Computed values

r²SCAN run on In2Al5P7 in R3m finished: CBM effective mass = 0.35 m₀